Calculated properties

gaseous Mn(SiH3)(CO)4⁻, doublet, anion of: tetracarbonyl(silyl)manganese
functional: ωB97X-D3(BJ)
lowest spin population on any one carbonyl ligand from Hirshfeld analysis: 0.00
highest integrated spin density on one carbonyl ligand (Hirshfeld partitioning): 0.15